Task: estimate the r2SCAN+rVV10 result for the reaction Hf(MeCp)2Me(OMe) → C14H19HfO* + H* (by C-H scission; Hf(MeCp)2Me(OMe) = methoxo(methyl)bis(methylcyclopentadienyl)hafnium) at a full inhibitor layer of acetylacetone (enol) (bound by Hacac → C5H7O2* + ½ H2; 2.7 per nm²) on bare W(110) surface (1.48 nm² cell) (remark: an unconfirmed saddle).
Answer: reacting C-H distance at the transition state 1.63 Å, reacting H-W distance at the transition state 2.38 Å and reacting C-W distance at the transition state 2.49 Å

Task: estimate the r2SCAN+rVV10 result for the reaction Ru(tmm)(CO)3 → C7H5O3Ru* + H* (by C-H scission; Ru(tmm)(CO)3 = tricarbonyl(trimethylenemethane)ruthenium) at a full inhibitor layer of acetylacetone (enol) (bound by Hacac → C5H7O2* + ½ H2; 3.3 per nm²), less one molecule per cell, on bare Mo(110) surface (1.54 nm² cell).
Answer: reacting C-H distance at the transition state 1.44 Å, reacting H-Mo distance at the transition state 1.77 Å and reacting C-Mo distance at the transition state 2.27 Å

Task: estimate the r2SCAN+rVV10 result for the reaction Hf(NEtMe)4 → C12H31HfN4* + H* (by C-H scission; Hf(NEtMe)4 = tetrakis(ethylmethylamido)hafnium) at a full inhibitor layer of acetylacetone (enol) (bound by Hacac → C5H7O2* + ½ H2; 2.7 per nm²) on bare Cu(111) surface (1.48 nm² cell) (remark: the inhibitors move aside, over an unknown barrier).
Answer: reacting C-H distance at the transition state 2.02 Å, reacting H-Cu distance at the transition state 1.80 Å and reacting C-Cu distance at the transition state 3.32 Å

Task: estimate the r2SCAN+rVV10 result for the reaction Hf(NMe2)4 → C8H23HfN4* + H* (by C-H scission; Hf(NMe2)4 = tetrakis(dimethylamido)hafnium) at a full inhibitor layer of trichloro(propyl)silane (bound by Si(nPr)Cl3 → SiC3H7Cl* + 2 Cl*; 1.3 per nm²), less one molecule per cell, on bare Ru(0001) (1.57 nm² cell) (remark: the inhibitors move aside, over an unknown barrier).
Answer: reacting C-H distance at the transition state 1.53 Å, reacting H-Ru distance at the transition state 1.66 Å and reacting C-Ru distance at the transition state 2.29 Å

Q: What does r2SCAN+rVV10 give for the reaction Hf(NMe2)4 → C8H23HfN4* + H* (by C-H scission; Hf(NMe2)4 = tetrakis(dimethylamido)hafnium) at a full inhibitor layer of ethanol (bound by EtOH → C2H5O* + ½ H2; 5.4 per nm²), less one molecule per cell, on bare Co(0001) (1.47 nm² cell) (remark: the reference layer relaxed to a lower form)?
A: The reacting C-H distance at the transition state is 1.75 Å, the reacting H-Co distance at the transition state is 2.13 Å and the reacting C-Co distance at the transition state is 2.37 Å.

Task: estimate the r2SCAN+rVV10 result for the reaction Hf(NMe2)4 → C8H23HfN4* + H* (by C-H scission; Hf(NMe2)4 = tetrakis(dimethylamido)hafnium) at a full inhibitor layer of butanethiol (bound by BuSH → C4H9S* + ½ H2; 5.4 per nm²) on bare Pt(111) surface (1.67 nm² cell) (remark: a surface atom is drawn up, over an unknown barrier; an unconfirmed saddle).
Answer: reacting C-H distance at the transition state 1.99 Å, reacting H-Pt distance at the transition state 1.64 Å and reacting C-Pt distance at the transition state 3.57 Å

Task: estimate the r2SCAN+rVV10 result for the reaction Zr(NMe2)4 → C8H23N4Zr* + H* (by C-H scission, on the surface's metal atoms; Zr(NMe2)4 = tetrakis(dimethylamido)zirconium) at a full inhibitor layer of aniline (bound by aniline → C6H6N* + ½ H2; 4.5 per nm²) on TiN(100) (clean surface) (1.78 nm² cell) (remark: an unconfirmed saddle).
Answer: reacting C-H distance at the transition state 1.86 Å, reacting H-Ti distance at the transition state 1.89 Å and reacting C-Ti distance at the transition state 3.62 Å

Task: estimate the r2SCAN+rVV10 result for the reaction Hf(NMe2)4 → C8H23HfN4* + H* (by C-H scission; Hf(NMe2)4 = tetrakis(dimethylamido)hafnium) at a full inhibitor layer of aniline (bound by aniline → C6H6N* + H*; 4.5 per nm²), less one molecule per cell, on bare C54-TiSi2(001) (1.57 nm² cell) (remark: other bonds change too; the inhibitors move aside, over an unknown barrier; the slab has a lower form).
Answer: reacting C-H distance at the transition state 1.92 Å, reacting H-Ti distance at the transition state 1.87 Å and reacting C-Si distance at the transition state 3.95 Å